Computed values

Calculations on Sn3SSeTe in #107 (biaxially strained by -2% in the (100) plane) with GGA-PBEsol yield a lattice constant c of 17.78 Å, a density of 6.152 g/cm³, a mean distance to the nearest neighbour of 2.854 Å, a shortest distance from Se to its first shell of neighbours of 2.862 Å, a longest distance from Se to its first shell of neighbours of 3.115 Å and a strain normal to the (100) plane of 1.893 %.
With r²SCAN, we obtain for In2BSb3 in P-3m1 (-1% biaxial strain in the (11-20) plane) (remark: doubtful) an energy relative to the unstrained cell of 1.201 meV/atom.
Calculations on In2Ga3Al3N8 in Cm (+0.5% uniaxial strain along [001]) with GGA-PBE (remark: doubtful: the differences between the cells may be largely numerical noise or rounding) yield a hole mass (harmonic mean over directions) of 0.529 m_e.
Calculations on YInN2 in C2/m with GGA-PBEsol yield a mean distance from the Y site to its 6 nearest neighbours of 2.387 Å.
Calculations on RuCuAl4 in P4/nmm with PET-OMat-S (machine-learned potential) yield a lowest optical phonon at the zone centre (negative if imaginary) of 22.85 cm⁻¹.
Calculations on AuMg4As3 in #187 with GGA-PBEsol yield a formation energy of -0.3 eV per atom.
Calculations on Sc2CuS3Se in #187 (uniaxial strain ∥ [11-20]: +1.5%, transverse dimensions constant) with PBE+D3(BJ) yield a density of states within about 0.2 eV of the Fermi level of 0.326 states/eV per atom, a spin polarisation near the Fermi level of -46.11 %, a largest spin moment on one atom of 0.156 μB, an energy relative to the unstrained cell of 1.587 meV/atom and a uniaxial stress, positive in tension of 1.735 GPa.
Calculations on AgLiSb2F12 in R-3m (at 2.5 GPa) with PET-MAD-S 1.6 (machine-learned potential) yield a volume of 16 Å³ per atom.
Calculations on HfZrTi2S8 in P3m1 (+1.5% biaxial strain in the (0001) plane) with PBE+D3(BJ) yield an energy relative to the unstrained cell of 3.966 meV/atom and a mean in-plane stress, positive in tension of 2.395 GPa.
Calculations on Ga2AlB3N6 in #38 (at 1.5 gigapascals) with PET-MAD-S 1.6+D3(BJ) (machine-learned potential) yield a volume of 11 Å³ per atom.
Calculations on Mg4Ni5Ga6 in #160 with GGA-PBE yield a magnetic moment of 0.0 μB per atom.
With r²SCAN+rVV10, we obtain for W7Re in C2/m (remark: doubtful: it includes the strain energy of another functional's geometry) a formation energy of 0.0 eV per atom.
With GGA-PBEsol, we obtain for MoFe2Al in #225 a density of states within about 0.2 eV of the Fermi level of 0.877 states/eV per atom, a mean Fermi velocity of 1.876 10⁵ m/s, a spin polarisation near the Fermi level of 82.98 % and a largest spin moment on one atom of 0.457 μB.
Calculations on CdHgZnTe3 in P3m1 with PET-MAD-S 1.6 (machine-learned potential) yield an elastic constant C44 of 14.09 GPa, a Poisson's ratio (Hill average) of 0.331, a longitudinal speed of sound in a polycrystal of 3.116 km/s, a transverse speed of sound in a polycrystal of 1.566 km/s and an elastic Debye temperature of 163.1 K.
With GGA-PBE, we obtain for Ti6Fe7Cd16 in #225 a magnetic moment of 0.4 μB per atom.
Calculations on BC2N in #17 (uniaxial strain ∥ [001]: +1%) with MACE-MPA-0+D3(BJ) (machine-learned potential) yield a volume of 6 Å³ per atom.